First-principles data

Within r2SCAN, tetragonal Ni2TaMg (#123) is found to have a formation energy from the elements of -0.18 eV/atom.
Within OFR2, cubic Ni2ZnSb (#225) (lattice fixed to that of MgNi2Sb) is found to have an average DOS within approximately ±0.2 eV of the Fermi level of 0.378 states/eV per atom, an average vF of 6.485 10⁵ m/s and a largest atomic spin magnetic moment of 0.000 μB.
tetragonal HfSe (#109) (lattice fixed to that of HfS) was studied in PET-OMat-S (machine-learned potential), where its lowest zone-centre optic mode frequency (negative when imaginary) equals 125.4 cm⁻¹.
orthorhombic Cu3Ru (#47) was studied in PBEsol, where its theoretical energy band gap equals 0.00 eV.
hexagonal MnHfGe (#189) was studied in HSE12s, where its theoretical energy band gap equals 0.00 eV.
tetragonal SnZr2 (#139) was studied in PBEsol, where its average DOS within approximately ±0.2 eV of the Fermi level equals 0.803 states/eV per atom, its average vF equals 2.874 10⁵ m/s, its arithmetic mean of the Voigt and Reuss shear moduli equals 46.74 GPa, its Young's modulus E in the Hill approximation equals 123.0 GPa, its single-crystal elastic constant C11 equals 149.6 GPa and its single-crystal elastic constant C12 equals 117.0 GPa.
tetragonal AgNiSc2 (#123) was studied in SOGGA, where its formation energy from the elements equals -0.37 eV/atom.
Within PBEsol, Mg2GeO4 (Cmc21) is found to have a formation energy from the elements of -2.32 eV/atom.